Within RPBE ΔSCF on r2SCAN+rVV10 geometries, a surface Ru atom (bonded to H and 9 Ru; level with the adsorbate-free surface's top heavy atom; one of 2 alike) beside reacted SiH(NMe2)3 (split into C6H18N3Si (on Ru) and H (on Ru)) on clean Ru(0001) (coverage 0.99 per nm²) (remark: its lab check passed, but had no case like this; other products may be lower) is found to have a Ru 3d5/2 binding energy (referenced to the Fermi level, calibrated to one measured line) of 279.62 eV and a Ru 3d5/2 CLS relative to the substrate component of -0.38 eV.

Within PBEsol ΔSCF on r2SCAN+rVV10 geometries, a surface Ru atom (bonded to 6 Al and 4 Ru, and to 2 C of the adsorbate; 0.2 Å above the adsorbate-free surface's top heavy atom) beside intact adsorbed W(CO)6 on pristine RuAl(110) (coverage 1.00 per nm²) (remark: its lab check passed, but had no case like this; its calibration, in a metal, may not carry over; at best metastable, as a reacted form is lower) is found to have a Ru 3d5/2 binding energy (referenced to the Fermi level, calibrated to one measured line) of 279.24 eV.